According to DD-PBE0, interstitial O in amorphous InGaZnO4 (at a site where it rests at charge 0 as a peroxide ion, with O bonded to Ga at 2.00 Å, Zn at 2.28 Å, and O bonded to Ga at 1.93 Å, Zn at 2.14 Å, In at 2.43 Å, Fermi level at the conduction band minimum, against ½O2) (remark: a learned potential made the glass; not checked against measurements, and a related check on crystals missed; one site in one model; includes a lasting rearrangement of the glass) has an energy of formation for charge state -2 of -1.69 eV.
At the optB88-vdW//rev-vdW-DF2 level, atomic O coadsorbed with 3.9 preadsorbed C atoms per nm² on Ru(0001) (cell cross-section 1.02 nm^2) (remark: the same calculation in rev-vdW-DF2 missed its lab check on clean surfaces; the layer rearranges into a higher form than its reference, and a lower one may exist; the search may have missed a lower arrangement of the layer) shows a formation energy ΔE_f with respect to gaseous H2O and H2 of 0.04 eV and a ΔE_ads relative to the clean surface (positive = weaker adsorption) of 0.73 eV.